{"compound": "SiC", "space_group": "P63mc", "system": "interstitial He at the stacking fault (4,1) on (0001), 4H polytype, Zhdanov numbers counted towards the Si face, charge 0", "method": "r2SCAN (VASP)", "Bader charge of He (on the lowest site near the fault's middle) [e]": -0.1, "shortest He-Si distance (on the lowest site near the fault's middle) [Å]": 2.010}
{"compound": "RuSi", "space_group": "Pm-3m", "system": "He migration by the interstitial mechanism, at the highest saddle for diffusion in three dimensions, He next to 2 Ru and 3 Si", "method": "r²SCAN", "Bader charge of He [e]": -0.14, "Bader volume of He [Å³]": 3.3}
{"compound": "amorphous SnO2", "system": "one He atom, at one cell's lowest site, centred 1.52 Å from the nearest atom of the undisturbed glass, closest contact He to O 2.33 Å, at rest", "method": "r2SCAN+rVV10", "remark": "a learned potential made the glass; bonds of the glass change", "Bader charge of He [e]": -0.03, "largest displacement of an atom of the glass [Å]": 0.86, "strain energy of the glass [eV]": 0.09, "strain energy that stays once the gas is removed [eV]": 0.04}
{"compound": "a-LaAlO₃", "system": "one He atom, at one cell's bottleneck, in a ring of 3 Al, 1 La and 4 O atoms, centred 2.04 Å from the nearest atom of the undisturbed glass, closest contact He to O 2.20 Å, at the transition state", "method": "r2SCAN+rVV10", "remark": "a learned potential made the glass", "Bader charge of He [e]": -0.05, "largest displacement of an atom of the glass [Å]": 0.18, "strain energy of the glass [eV]": 0.14}